DFT results

With r²SCAN+rVV10, we obtain for monolayer GeSe on TaC(100) a Wad (unrelaxed) of 0.873 J m-2, a vertical distance between the monolayer and the surface of 2.94 Å, a contact work function of 3.65 eV and a change in vacuum level upon adsorption of the 2D material of 0.207 eV. Calculations on the ZrC(100)/phosphorene monolayer contact with r²SCAN+rVV10 yield a Wad (unrelaxed) of 0.727 J m-2, a vertical distance between the monolayer and the surface of 2.97 Å, a contact work function of 4.09 eV and a change in vacuum level upon adsorption of the 2D material of 0.432 eV. Calculations on the Mo(100)/SnSe₂ monolayer contact with r²SCAN+rVV10 (remark: the sheet didn't stay whole) yield a Wad (unrelaxed) of 6.12 J m-2, a vertical distance between the monolayer and the surface of 1.55 Å, a contact work function of 3.90 eV and a change in vacuum level upon adsorption of the 2D material of 1.50 eV. With r²SCAN+rVV10, we obtain for the ZrC(100)/WSi₂N₄ monolayer contact a Wad (unrelaxed) of 0.400 J m-2, a vertical distance between the monolayer and the surface of 3.35 Å, a contact work function of 4.00 eV and a change in vacuum level upon adsorption of the 2D material of -0.411 eV. Calculations on the TiSe₂/phosphorene monolayer contact with r²SCAN+rVV10 yield a Wad (unrelaxed) of 0.306 J m-2, a vertical distance between the monolayer and the surface of 3.37 Å, a contact work function of 5.50 eV and a change in vacuum level upon adsorption of the 2D material of -0.298 eV. With r²SCAN+rVV10, we obtain for the Sc(101̄0)/BiOCl monolayer contact (remark: the sheet didn't stay whole) a Wad (unrelaxed) of 4.72 J m-2, a vertical distance between the monolayer and the surface of 1.31 Å, a contact work function of 3.68 eV and a change in vacuum level upon adsorption of the 2D material of 1.69 eV. Calculations on the graphite/GaS monolayer contact with r²SCAN+rVV10 yield a Wad (unrelaxed) of 0.285 J m-2, a vertical distance between the monolayer and the surface of 3.41 Å, a contact work function of 4.34 eV and a change in vacuum level upon adsorption of the 2D material of 0.201 eV. With r²SCAN+rVV10, we obtain for monolayer WSi2N4 on 1T-TaSe2 a Wad (unrelaxed) of 0.307 J m-2, a vertical distance between the monolayer and the surface of 3.35 Å and a contact work function of 4.82 eV. With r²SCAN+rVV10, we obtain for the Pd(100)/HfS₂ monolayer contact a Wad (unrelaxed) of 1.54 J m-2, a vertical distance between the monolayer and the surface of 2.04 Å, a contact work function of 5.16 eV and a change in vacuum level upon adsorption of the 2D material of 0.197 eV. With r²SCAN+rVV10, we obtain for monolayer HfSe2 on Mg(0001) a Wad (unrelaxed) of 0.529 J m-2, a vertical distance between the monolayer and the surface of 2.70 Å, a contact work function of 3.93 eV and a change in vacuum level upon adsorption of the 2D material of 0.926 eV. Calculations on the Ta(100)/Bi₂Te₃ monolayer contact with r²SCAN+rVV10 (remark: the sheet didn't stay whole) yield a Wad (unrelaxed) of 4.33 J m-2, a vertical distance between the monolayer and the surface of 1.87 Å, a contact work function of 3.86 eV and a change in vacuum level upon adsorption of the 2D material of 0.815 eV. With r²SCAN+rVV10, we obtain for the TiSe₂/MoSe₂ monolayer contact a Wad (unrelaxed) of 0.287 J m-2, a vertical distance between the monolayer and the surface of 3.43 Å, a contact work function of 5.48 eV and a change in vacuum level upon adsorption of the 2D material of -0.129 eV. With r²SCAN+rVV10, we obtain for the HfTe₂/ZrSe₃ monolayer contact a Wad (unrelaxed) of 0.258 J m-2, a vertical distance between the monolayer and the surface of 3.58 Å, a contact work function of 4.85 eV and a change in vacuum level upon adsorption of the 2D material of 0.0737 eV. With r²SCAN+rVV10, we obtain for the Mo(110)/antimonene monolayer contact a Wad (unrelaxed) of 1.79 J m-2, a vertical distance between the monolayer and the surface of 2.52 Å, a contact work function of 4.63 eV and a change in vacuum level upon adsorption of the 2D material of -0.288 eV. With r²SCAN+rVV10, we obtain for the Cd(0001)/WSe₂ monolayer contact a Wad (unrelaxed) of 0.420 J m-2, a vertical distance between the monolayer and the surface of 3.36 Å, a contact work function of 3.86 eV and a change in vacuum level upon adsorption of the 2D material of 0.115 eV. With r²SCAN+rVV10, we obtain for monolayer TiS3 on Cu(100) (remark: the sheet didn't stay whole) a Wad (unrelaxed) of 2.12 J m-2, a vertical distance between the monolayer and the surface of 2.14 Å, a contact work function of 4.65 eV and a change in vacuum level upon adsorption of the 2D material of 0.446 eV.